Relaxed structures from a DFT study of these cases:
- (cyclopentadienyl)tris(dimethylamido)hafnium adsorbed on a full inhibitor layer of octylphosphonic acid (bound by OctPO3H2 + OH* → PC8H17O3* + H* + H2O; 5.0 per nm²) on amorphous HfO2 with 6.7 OH per nm²
- the reaction [C8H17O3P]H* + HfCp(NMe2)3 → [C8H17O3P]Hf(C5H5)(NMe2)2* + HNMe2 (HfCp(NMe2)3 = (cyclopentadienyl)tris(dimethylamido)hafnium) at a full inhibitor layer of octylphosphonic acid (bound by OctPO3H2 + OH* → PC8H17O3* + H* + H2O; 5.0 per nm²) on amorphous HfO2 with 6.7 OH per nm²
- the reaction O-H* + HfCp(NMe2)3 → O-Hf(C5H5)(NMe2)2* + HNMe2 (HfCp(NMe2)3 = (cyclopentadienyl)tris(dimethylamido)hafnium) at a full inhibitor layer of octylphosphonic acid (bound by OctPO3H2 + OH* → PC8H17O3* + H* + H2O; 5.0 per nm²) on amorphous HfO2 with 6.7 OH per nm²
- (cyclopentadienyl)tris(dimethylamido)hafnium adsorbed on a full inhibitor layer of octylphosphonic acid (bound by OctPO3H2 + OH* → PC8H17O3* + H* + H2O; 5.0 per nm²), less one molecule per cell, on amorphous HfO2 with 6.7 OH per nm²
- the reaction [C8H17O3P]H* + HfCp(NMe2)3 → [C8H17O3P]Hf(C5H5)(NMe2)2* + HNMe2 (HfCp(NMe2)3 = (cyclopentadienyl)tris(dimethylamido)hafnium) at a full inhibitor layer of octylphosphonic acid (bound by OctPO3H2 + OH* → PC8H17O3* + H* + H2O; 5.0 per nm²), less one molecule per cell, on amorphous HfO2 with 6.7 OH per nm²
- the reaction O-H* + HfCp(NMe2)3 → O-Hf(C5H5)(NMe2)2* + HNMe2 (HfCp(NMe2)3 = (cyclopentadienyl)tris(dimethylamido)hafnium) at a full inhibitor layer of octylphosphonic acid (bound by OctPO3H2 + OH* → PC8H17O3* + H* + H2O; 5.0 per nm²), less one molecule per cell, on amorphous HfO2 with 6.7 OH per nm²

They can include metastable forms and reference structures, such as a clean host or a free molecule. Learned potentials proposed many of the starting structures, and made any amorphous part.

A slab (C40H99Hf28O73P5), relaxed in r2SCAN+rVV10 with the first 49 atoms held:
245
Lattice="11.0452 0 0 -0.3012 10.8186 0 0 0 37.5" pbc="T T F"
H 3.936 6.808 6
O 4.147 7.473 6.655
H 0.503 1.544 7.021
H 2.618 3.776 7.005
O 1.034 0.885 7.479
O 1.971 3.436 7.627
H 6.892 8.544 7.691
O 1.544 9.102 7.87
O 9.528 8.735 8.066
Hf 3.057 7.979 8.209
H 4.377 10.627 8.22
O 2.018 6.307 8.3
O 4.565 9.685 8.312
O 6.901 8.257 8.61
Hf -0.088 9.996 8.559
O 10.165 4.413 8.75
Hf 2.333 1.742 8.914
O 4.261 1.958 8.916
Hf 1.026 4.792 8.981
H 6.879 6.044 8.958
O 9.872 0.572 9.287
O 6.962 5.309 9.578
O 7.571 2.533 9.751
Hf 8.725 8.243 9.782
O 1.72 0.124 9.932
Hf 5.617 9.168 10.042
O 1.548 3.061 10.13
Hf 8.717 4.309 10.109
O 3.958 7.954 10.117
Hf 5.618 2.347 10.356
O 9.403 6.454 10.39
O 10.53 9.066 10.431
O 5.564 0.263 10.567
Hf 8.797 1.012 10.78
O 7.66 9.826 10.836
O 0.983 5.385 10.872
O 5.046 4.194 10.951
O 6.887 7.56 10.973
O 9.74 2.813 11.216
Hf 6.206 5.764 11.69
O 1.466 8.172 11.661
Hf 0.733 10.249 11.7
Hf -0.152 6.857 11.828
Hf 0.517 3.438 11.92
O 7.726 4.499 11.956
O 4.279 2.079 12.061
O 6.846 1.814 12.203
Hf 3.387 7.977 12.179
O 5.192 9.052 12.168
O 9.991 0.189 12.211
O 1.038 1.49 12.401
O 4.226 6.102 12.394
O 2.791 10.091 12.515
O 10.305 5.04 12.625
Hf 5.299 0.343 12.704
Hf 4.032 3.955 12.748
Hf 7.395 8.678 12.739
O 9.41 8.113 12.763
O 2.118 3.958 13.158
O 6.832 6.835 13.408
O 6.776 10.432 13.472
Hf 7.395 3.108 13.658
O 0.434 9.907 13.688
Hf 10.71 1.067 13.936
O 5.616 4.204 13.946
O 0.367 6.879 13.991
O 8.823 1.779 14.202
O -0.024 3.141 14.214
O 2.962 8.018 14.259
O 4.265 0.257 14.452
Hf 10.141 5.121 14.622
Hf 2.281 9.917 14.584
O 8.144 4.753 14.748
Hf 10.123 8.558 14.724
O 6.395 1.661 14.812
H 4.684 6.952 14.839
O 7.892 8.716 14.875
O 1.507 1.143 15.199
Hf 1.829 3.488 15.201
Hf 7.906 0.16 15.251
O 3.817 2.855 15.297
O 3.098 5.249 15.295
O 9.609 10.501 15.258
Hf 7.401 6.729 15.388
O 5.281 6.58 15.507
O 9.451 6.815 15.636
Hf 1.792 6.837 15.716
O 0.694 5.046 15.804
O 0.861 8.712 15.846
Hf 4.901 4.603 16.035
H 1.195 0.94 16.097
Hf 4.861 1.254 16.127
O 5.978 10.497 16.524
O 3.078 10.373 16.607
O 5.923 2.956 16.887
H 6.888 2.968 16.883
H 5.983 9.589 16.865
O 8.382 1.33 16.961
O 9.515 3.61 17.129
O 6.731 5.402 17.092
O 3.26 7.933 17.054
O 1.794 3.02 17.287
O 7.038 7.774 17.311
O 10.842 1.459 17.415
H 0.549 2.102 17.558
P 9.44 2.189 17.63
O 1.247 6.602 17.73
H 0.871 9.136 17.701
P 2.972 9.269 17.698
O 3.825 4.364 17.81
O 3.88 1.812 17.972
H 10.247 4.512 18.103
P 3.059 3.082 18.18
P 6.914 6.519 18.205
O 1.548 9.392 18.368
H 4.574 6.384 18.718
H 5.071 9.36 18.788
O 10.767 4.911 18.891
P 0.287 6.358 18.866
H 9.222 6.95 18.948
O 10.209 7.41 18.861
O 8.101 6.279 19.094
C 4.064 9.695 19.051
H 4.088 10.786 19.095
C 5.487 6.55 19.291
C 9.16 2.058 19.399
H 5.53 3.778 19.421
H 8.252 10.803 19.38
H 10.274 0.216 19.595
H 8.16 2.451 19.609
H 5.459 7.583 19.637
C 9.295 0.611 19.887
H 9.874 2.717 19.907
C 2.522 3.185 19.882
H 1.56 3.705 19.865
H 1.741 1.164 20.039
H 7.114 4.243 19.994
C 6.058 4.204 20.277
H 2.151 6.009 20.282
H 3.477 8.036 20.302
H 3.232 3.827 20.411
C 1.167 6.469 20.424
C 3.622 9.116 20.393
C 5.588 5.637 20.527
H 3.385 1.36 20.619
C 2.401 1.841 20.596
H 1.333 7.534 20.604
H 2.645 9.531 20.658
H 4.6 5.62 21.01
H 6.172 2.265 21.207
H 6.268 6.112 21.241
H 5.624 9.103 21.215
H 0.164 4.797 21.345
C 9.132 0.489 21.394
C 5.89 3.289 21.489
H 8.292 9.218 21.459
C 4.608 9.387 21.52
C 0.436 5.826 21.602
H 10.01 9.512 21.598
H 8.137 0.847 21.687
H 4.65 10.465 21.729
H 4.829 3.241 21.766
H 10.535 6.35 21.781
H 9.85 1.157 21.892
C 9.03 9.89 21.917
C 1.894 2.021 22.02
H 0.873 2.422 21.997
H 7.753 3.843 22.406
H 0.972 10.807 22.388
H 2.506 2.784 22.523
H 2.253 5.356 22.648
H 4.287 7.546 22.557
C 6.705 3.714 22.707
H 2.947 0.325 22.797
C 1.933 0.742 22.84
C 4.23 8.617 22.779
C 1.278 5.813 22.871
H 6.362 4.697 23.048
H 3.181 8.82 23.032
H 1.496 6.842 23.189
C 8.914 9.83 23.434
H 8.444 7.726 23.545
H 4.682 1.847 23.634
H 7.111 1.791 23.611
H 0.374 4.036 23.67
H 6.161 8.851 23.684
H 7.931 10.218 23.732
H 10.132 8.099 23.835
C 6.632 2.741 23.883
H 9.647 10.517 23.877
C 0.618 5.05 24.01
C 9.11 8.447 24.038
C 5.108 8.955 23.974
H 4.964 10.012 24.226
C 1.55 0.954 24.297
H 10.706 5.523 24.259
H 4.691 6.15 24.258
H 0.511 1.303 24.358
C 5.216 2.45 24.377
H 4.656 3.392 24.459
H 6.329 6.635 24.649
H 2.164 1.763 24.715
H 7.221 3.147 24.715
H 0.83 9.701 24.719
H 2.441 4.476 24.992
C 5.299 6.639 25.027
H 2.472 10.197 25.089
C 1.424 10.522 25.145
C 4.849 8.087 25.202
C 1.49 4.96 25.255
H 3.781 8.109 25.453
C 8.853 8.435 25.541
H 1.753 5.972 25.594
H 5.809 0.817 25.677
C 5.209 1.73 25.72
H 8.577 6.289 25.747
H 7.808 8.711 25.723
H 4.199 1.45 26.028
H 0.523 3.207 26.047
H 9.457 9.22 26.011
H 10.215 6.845 26.085
H 5.373 8.515 26.065
H 5.554 4.808 26.171
C 9.159 7.098 26.2
C 5.225 5.839 26.318
C 0.84 4.196 26.402
H 5.636 2.361 26.504
C 1.04 10.716 26.605
H 0.294 0.216 26.663
H -0.076 4.713 26.713
H 4.203 5.809 26.704
H 1.931 0.721 27.025
H 0.662 8.626 27.04
H 5.859 6.284 27.09
H 2.645 3.458 27.301
H 8.935 7.113 27.268
H 2.299 9.155 27.428
C 1.248 9.459 27.438
C 1.757 4.025 27.606
H 2.121 5.009 27.923
H 0.71 2.343 28.489
H 0.953 9.607 28.478
C 1.073 3.332 28.776
H 0.212 3.91 29.121
H 1.751 3.208 29.623

A slab (C40H99Hf28O73P5), relaxed in r2SCAN+rVV10 with the first 49 atoms held:
245
Lattice="11.0452 0 0 -0.3012 10.8186 0 0 0 37.5" pbc="T T F"
H 3.936 6.808 6
O 4.147 7.473 6.655
H 0.503 1.544 7.021
H 2.618 3.776 7.005
O 1.034 0.885 7.479
O 1.971 3.436 7.627
H 6.892 8.544 7.691
O 1.544 9.102 7.87
O 9.528 8.735 8.066
Hf 3.057 7.979 8.209
H 4.377 10.627 8.22
O 2.018 6.307 8.3
O 4.565 9.685 8.312
O 6.901 8.257 8.61
Hf -0.088 9.996 8.559
O 10.165 4.413 8.75
Hf 2.333 1.742 8.914
O 4.261 1.958 8.916
Hf 1.026 4.792 8.981
H 6.879 6.044 8.958
O 9.872 0.572 9.287
O 6.962 5.309 9.578
O 7.571 2.533 9.751
Hf 8.725 8.243 9.782
O 1.72 0.124 9.932
Hf 5.617 9.168 10.042
O 1.548 3.061 10.13
Hf 8.717 4.309 10.109
O 3.958 7.954 10.117
Hf 5.618 2.347 10.356
O 9.403 6.454 10.39
O 10.53 9.066 10.431
O 5.564 0.263 10.567
Hf 8.797 1.012 10.78
O 7.66 9.826 10.836
O 0.983 5.385 10.872
O 5.046 4.194 10.951
O 6.887 7.56 10.973
O 9.74 2.813 11.216
Hf 6.206 5.764 11.69
O 1.466 8.172 11.661
Hf 0.733 10.249 11.7
Hf -0.152 6.857 11.828
Hf 0.517 3.438 11.92
O 7.726 4.499 11.956
O 4.279 2.079 12.061
O 6.846 1.814 12.203
Hf 3.387 7.977 12.179
O 5.192 9.052 12.168
O 9.976 0.187 12.229
O 1.029 1.483 12.397
O 4.228 6.105 12.399
O 2.781 10.094 12.518
O 10.297 5.041 12.611
Hf 5.291 0.347 12.707
Hf 7.396 8.679 12.732
Hf 4.033 3.953 12.758
O 9.41 8.117 12.754
O 2.12 3.958 13.149
O 6.838 6.836 13.405
O 6.771 10.429 13.465
Hf 7.393 3.101 13.663
O 0.423 9.921 13.7
Hf 10.714 1.075 13.934
O 5.631 4.205 13.943
O 0.361 6.887 13.974
O 8.821 1.758 14.225
O -0.026 3.145 14.186
O 2.956 8.024 14.257
O 4.259 0.247 14.455
Hf 10.146 5.115 14.603
Hf 2.274 9.921 14.592
Hf 10.126 8.536 14.715
O 6.384 1.644 14.801
O 8.155 4.736 14.759
H 4.695 6.924 14.82
O 7.906 8.726 14.863
Hf 7.872 0.148 15.25
O 1.511 1.169 15.2
Hf 1.823 3.49 15.219
O 3.827 2.861 15.276
O 3.109 5.246 15.29
O 9.619 10.498 15.329
Hf 7.4 6.725 15.379
O 5.285 6.568 15.501
O 9.446 6.807 15.617
Hf 1.823 6.834 15.721
O 0.693 5.074 15.788
O 0.851 8.693 15.852
Hf 4.909 4.595 16.048
Hf 4.84 1.259 16.134
H 1.297 1.094 16.15
O 5.945 10.481 16.511
O 3.052 10.404 16.62
H 10.488 0.313 16.69
O 5.935 2.945 16.876
H 6.899 2.899 16.89
H 5.947 9.573 16.854
O 8.321 1.311 16.99
O 9.785 3.385 17.029
O 3.286 7.972 17.029
O 6.755 5.409 17.085
O 1.804 3.031 17.242
O 10.786 1.032 17.317
O 7.033 7.788 17.278
P 9.547 2.007 17.588
H 0.865 9.093 17.662
P 2.96 9.288 17.699
O 3.843 4.36 17.813
O 1.391 6.535 17.764
O 3.873 1.819 17.97
H 10.405 4.373 17.958
P 3.035 3.087 18.156
P 6.929 6.54 18.187
O 1.522 9.366 18.344
O 10.246 7.377 18.601
O 10.771 4.872 18.775
P 0.299 6.31 18.783
H 4.6 6.316 18.758
H 9.26 6.958 18.789
H 5.029 9.395 18.866
O 8.131 6.329 19.062
C 4.002 9.683 19.105
H 3.987 10.77 19.221
C 5.521 6.555 19.293
H 8.471 10.699 19.271
C 9.38 1.956 19.375
H 8.431 2.444 19.621
H 6.923 4.181 19.593
H 5.446 7.596 19.603
H 5.246 3.738 19.75
H 10.433 0.115 19.765
H 10.173 2.566 19.818
H 1.467 3.642 19.797
C 9.42 0.511 19.892
H 1.886 1.096 19.922
C 2.459 3.184 19.852
H 3.291 7.922 20.111
C 6.07 4.225 20.275
H 3.108 3.872 20.401
H 1.948 5.961 20.449
C 0.958 6.43 20.449
C 3.475 8.973 20.354
C 5.727 5.687 20.543
C 2.392 1.832 20.559
H 2.497 9.395 20.598
H 3.411 1.457 20.711
H 1.103 7.492 20.662
H 4.815 5.752 21.15
H 6.532 6.131 21.14
H 10.838 4.765 21.156
H 8.305 9.072 21.217
C 8.993 0.371 21.347
H 6.545 2.386 21.255
H 5.352 8.625 21.394
H 7.947 0.684 21.453
C 6.406 3.436 21.537
C 0.056 5.771 21.495
H 10.154 6.319 21.566
C 4.351 9.023 21.6
H 0.629 2.195 21.737
H 9.9 9.468 21.819
C 1.68 1.927 21.901
H 7.369 3.773 21.943
C 8.844 9.767 21.875
H 4.495 10.061 21.927
H 9.576 1.058 21.975
H 1.026 10.635 22.109
H 4.349 3.415 22.186
H 3.42 7.22 22.278
H 2.111 2.747 22.49
C 5.347 3.503 22.634
C 1.765 0.634 22.698
C 3.682 8.2 22.696
H 2.823 0.374 22.841
H 1.707 5.213 22.751
C 0.71 5.663 22.866
H 2.725 8.669 22.96
H 5.371 4.485 23.125
H 5.376 1.432 23.199
H 0.879 6.66 23.293
H 8.011 7.484 23.264
C 8.346 9.613 23.306
H 7.28 9.874 23.349
H 10.737 3.84 23.362
C 5.505 2.41 23.683
H 5.449 7.492 23.697
C -0.109 4.814 23.829
H 9.606 7.944 23.824
H 0.024 0.96 23.92
C 8.543 8.218 23.884
H 8.859 10.341 23.948
H 9.956 5.28 23.984
C 4.497 7.973 23.959
C 1.082 0.701 24.055
H 6.53 2.418 24.077
H 0.419 9.409 24.263
H 3.505 2.657 24.416
H 4.757 8.935 24.42
H 3.455 6.164 24.47
H 1.52 1.517 24.645
C 4.513 2.539 24.831
C 0.891 10.219 24.835
H 1.95 9.944 24.929
H 1.555 4.121 24.994
C 3.741 7.105 24.959
H 4.282 0.426 25.246
C 0.576 4.59 25.169
H 2.797 7.6 25.223
H 7.812 5.948 25.328
C 8.073 8.103 25.329
H 4.722 3.462 25.384
H 7.009 8.355 25.381
H 10.541 2.786 25.632
H 0.793 5.558 25.641
C 4.535 1.347 25.778
H 9.372 6.484 25.945
C 8.306 6.722 25.923
H 8.592 8.854 25.935
H 5.434 6.251 25.965
C 10.815 3.725 26.128
H 10.257 10.554 26.132
H 5.526 1.211 26.218
C 4.515 6.786 26.23
C 0.271 10.285 26.223
H 9.869 4.228 26.366
H -0.031 8.148 26.426
H 3.82 1.466 26.596
H 4.835 7.719 26.709
H 1.043 0.279 26.788
H 3.371 5.018 26.752
H 7.927 6.65 26.945
C 0.413 8.975 26.986
H 1.467 8.735 27.147
H 1.425 2.852 27.181
C 3.7 5.954 27.211
C 0.512 3.412 27.421
H 2.802 6.491 27.528
H 0.846 4.348 27.882
H 10.367 1.685 27.972
H -0.073 9.017 27.963
H 4.272 5.704 28.107
C 10.711 2.624 28.411
H 9.826 3.194 28.704
H 0.223 2.384 29.319

A slab (C59H139Hf29N3O75P6), relaxed in r2SCAN+rVV10 with the first 49 atoms held:
311
Lattice="11.0452 0 0 -0.3012 10.8186 0 0 0 42.5" pbc="T T F"
H 3.936 6.808 6
O 4.147 7.473 6.655
H 0.503 1.544 7.021
H 2.618 3.776 7.005
O 1.034 0.885 7.479
O 1.971 3.436 7.627
H 6.892 8.544 7.691
O 1.544 9.102 7.87
O 9.528 8.735 8.066
Hf 3.057 7.979 8.209
H 4.377 10.627 8.22
O 2.018 6.307 8.3
O 4.565 9.685 8.312
O 6.901 8.257 8.61
Hf -0.088 9.996 8.559
O 10.165 4.413 8.75
Hf 2.333 1.742 8.914
O 4.261 1.958 8.916
Hf 1.026 4.792 8.981
H 6.879 6.044 8.958
O 9.872 0.572 9.287
O 6.962 5.309 9.578
O 7.571 2.533 9.751
Hf 8.725 8.243 9.782
O 1.72 0.124 9.932
Hf 5.617 9.168 10.042
O 1.548 3.061 10.13
Hf 8.717 4.309 10.109
O 3.958 7.954 10.117
Hf 5.618 2.347 10.356
O 9.403 6.454 10.389
O 10.53 9.066 10.431
O 5.564 0.263 10.567
Hf 8.797 1.012 10.78
O 7.66 9.826 10.836
O 0.983 5.385 10.872
O 5.046 4.194 10.951
O 6.887 7.56 10.973
O 9.74 2.813 11.216
Hf 6.206 5.764 11.69
O 1.466 8.172 11.661
Hf 0.733 10.249 11.7
Hf -0.152 6.857 11.828
Hf 0.517 3.438 11.92
O 7.726 4.499 11.956
O 4.279 2.079 12.061
O 6.846 1.814 12.203
Hf 3.387 7.977 12.179
O 5.192 9.052 12.168
O 9.957 0.205 12.236
O 1.028 1.487 12.414
O 4.21 6.1 12.376
O 2.769 10.079 12.526
O 10.281 5.036 12.564
Hf 5.302 0.36 12.732
Hf 4.009 3.951 12.73
O 9.406 8.114 12.738
Hf 7.385 8.669 12.73
O 2.102 3.975 13.177
O 6.833 6.835 13.423
O 6.778 10.421 13.466
Hf 7.37 3.118 13.655
O 0.415 9.926 13.697
Hf 10.673 1.086 13.946
O 5.623 4.271 13.886
O 0.347 6.859 13.979
O -0.068 3.153 14.168
O 8.767 1.795 14.318
O 2.945 8 14.294
O 4.217 0.193 14.476
Hf 10.125 5.152 14.543
Hf 2.246 9.856 14.608
O 6.27 1.605 14.652
O 8.151 4.769 14.716
Hf 10.085 8.578 14.691
O 7.895 8.734 14.839
H 4.622 7.154 14.985
O 3.842 2.916 15.193
Hf 1.794 3.462 15.217
O 9.58 10.517 15.242
Hf 7.862 0.142 15.256
O 1.428 1.209 15.269
O 3.022 5.296 15.347
Hf 7.391 6.744 15.424
O 5.252 6.669 15.547
O 9.434 6.831 15.594
O 0.6 4.979 15.808
Hf 1.686 6.805 15.817
O 0.795 8.683 15.842
Hf 4.844 4.684 15.913
Hf 4.838 1.255 16.055
H 1.223 1.052 16.208
O 6.236 3.02 16.648
O 2.984 10.362 16.643
O 5.935 10.635 16.573
O 6.692 5.301 16.987
O 8.475 0.961 17.199
O 3.084 7.923 17.182
O 7.192 7.876 17.19
O 2.003 3.047 17.259
O 8.686 3.781 17.367
P 7.203 3.897 17.502
H 6.212 10.317 17.482
H 0.676 9.234 17.595
O 4.048 4.394 17.79
O 1.056 6.427 17.773
P 2.781 9.293 17.766
O 10.893 1.497 17.868
O 4.099 1.874 17.929
H 9.285 5.097 17.974
O 9.81 10.025 18.03
H 10.914 2.457 18.106
P 9.582 0.677 18.169
P 3.236 3.128 18.156
O 1.314 9.425 18.315
O 9.682 5.947 18.367
P 7.082 8.252 18.649
H 9.335 9.333 18.554
P 0.17 5.679 18.772
H 8.954 7.157 18.926
O 6.77 9.699 18.89
O 0.308 4.214 18.98
H 4.941 7.365 19.136
H 4.743 9.634 19.118
H 3.873 0.098 19.168
H 6.607 2.509 19.247
C 6.725 3.6 19.213
H 6.175 6.145 19.19
C 3.675 9.828 19.216
O 8.527 7.994 19.299
H 5.723 4.008 19.352
C 5.949 7.161 19.514
H 7.996 0.899 19.858
C 9.086 0.949 19.871
C 2.934 3.28 19.913
H 9.383 1.967 20.139
H 8.704 3.819 20.076
H 2.592 4.305 20.073
H 0.149 7.665 20.085
H 0.985 2.462 20.241
H 3.94 3.204 20.348
C 7.666 4.056 20.326
C 0.438 6.626 20.275
H 2.272 1.271 20.407
H 7.635 5.145 20.43
H 1.531 6.647 20.375
H 9.227 9.741 20.491
C 1.996 2.31 20.619
C 3.125 9.323 20.551
H 2.039 9.447 20.575
H 3.311 8.251 20.656
C 9.32 10.751 20.887
C 6.031 7.278 21.037
H 10.686 0.103 21.072
H 5.181 5.327 21.346
H 5.841 8.31 21.346
H 7.056 7.057 21.358
H 7.286 2.316 21.534
H 9.774 6.229 21.533
H 3.796 0.319 21.643
C 7.264 3.406 21.647
H -0.017 5.004 21.61
C 10.861 6.086 21.552
H 4.035 6.625 21.551
H 4.825 10.009 21.708
C 3.73 10.071 21.736
C 5.073 6.336 21.758
H 6.219 3.654 21.867
H 7.454 10.752 21.924
C 2.031 2.572 22.121
C 8.52 10.794 22.183
H 1.822 3.636 22.3
H 3.048 2.402 22.501
H 0.031 1.918 22.558
H 8.755 8.695 22.581
H 1.246 0.665 22.731
H 8.974 0.931 22.7
H 9.158 3.482 22.683
H 1.507 6.688 22.723
H 0.189 7.839 22.746
C 8.119 3.802 22.841
C 0.412 6.765 22.778
C 1.05 1.729 22.919
H 8.157 4.896 22.919
H 2.118 9.604 23.082
C 3.215 9.559 23.075
C 8.827 9.642 23.133
H 3.464 8.496 23.184
C 5.295 6.294 23.264
H 6.321 5.963 23.47
H 9.861 9.713 23.492
H 4.413 4.359 23.576
H 5.221 7.309 23.678
H 3.29 5.686 23.778
H 6.84 9.554 23.921
C 4.322 5.373 23.988
H 3.822 0.581 24.139
H 7.629 2.118 24.088
C 7.587 3.214 24.141
H 0.161 5.103 24.109
C -0.062 6.178 24.096
H 6.522 3.463 24.238
H 9.892 6.259 24.166
C 7.864 9.611 24.313
C 3.757 10.336 24.267
H 4.852 10.275 24.28
C 1.118 1.996 24.415
H 0.875 3.048 24.61
H 8.025 7.509 24.738
H 2.151 1.862 24.76
H 10.205 1.26 24.944
H 7.924 10.562 24.86
H 0.428 0.053 25.025
C 0.205 1.105 25.243
H 1.667 6.8 25.221
H 9.402 3.527 25.265
C 0.573 6.84 25.31
H 0.315 7.908 25.319
C 8.079 8.46 25.284
C 8.322 3.691 25.384
H 8.199 4.777 25.486
C 4.54 5.327 25.494
H 2.112 9.882 25.58
C 3.209 9.854 25.603
H 5.598 5.118 25.7
H 9.091 8.513 25.707
H 3.474 8.796 25.746
H 3.931 3.294 25.788
H 4.341 6.318 25.925
H 2.628 4.452 25.951
H 6.048 8.397 25.983
C 3.684 4.281 26.196
C 7.056 8.444 26.413
H 8.047 1.922 26.553
H 0.456 5.146 26.63
C 0.151 6.202 26.626
H 3.729 0.897 26.654
C 0.351 1.347 26.739
C 7.848 2.995 26.653
H 6.756 3.087 26.734
H 10.1 6.194 26.694
H 4.799 10.641 26.825
C 3.703 10.662 26.796
H 7.191 6.331 26.857
H 1.405 1.232 27.017
H 0.094 2.389 26.959
H 7.105 9.396 26.956
H 9.486 0.487 27.3
C 7.254 7.287 27.381
H 10.539 10.187 27.417
C 10.542 0.409 27.576
C 3.87 4.275 27.707
H 1.819 6.97 27.741
H 9.596 3.578 27.795
C 0.73 6.9 27.848
C 8.511 3.535 27.913
H 8.236 7.336 27.86
H 0.367 7.934 27.875
H 4.922 4.124 27.967
H 8.175 4.553 28.128
H 3.558 5.227 28.145
H 2.051 10.145 28.103
C 3.145 10.158 28.119
H 3.292 3.48 28.184
H 6.495 7.279 28.167
H 3.481 9.136 28.318
H 7.293 0.312 28.434
H 10.618 0.62 28.646
H 8.303 2.916 28.788
H 3.467 10.779 28.957
H 0.793 5.181 29.166
C 0.38 6.194 29.151
H 8.538 9.331 29.231
C 6.687 0.325 29.328
H 10.342 6.106 29.271
H 6.204 2.487 29.551
H 10.229 9.135 29.694
C 6.115 1.476 29.917
H 6.319 9 29.941
H 0.769 6.728 30.02
C 9.198 9.132 30.075
C 6.031 10.024 30.122
H 10.318 3.317 30.234
H 8.998 8.11 30.438
H 8.105 4.357 30.724
H 10.726 1.783 31.024
C 5.424 1.072 31.083
N 9.028 10.115 31.122
C 10.189 2.724 31.152
C 5.253 10.485 31.205
N 8.789 2.478 31.436
Hf 7.872 0.662 31.563
C 8.071 3.721 31.623
H 0.023 10.091 31.687
H 4.89 1.716 31.766
H 7.02 3.539 31.865
H 10.668 3.286 31.969
H 4.836 9.879 31.995
C 10.07 9.942 32.127
H 8.499 4.308 32.45
H 10.053 8.929 32.558
H 9.952 10.657 32.945
H 6.915 9.254 33.399
N 7.691 0.476 33.59
H 8.19 2.426 34.166
C 6.962 10.036 34.163
C 7.843 1.491 34.607
H 5.968 10.105 34.635
H 7.665 9.692 34.936
H 6.897 1.691 35.135
H 8.575 1.187 35.371
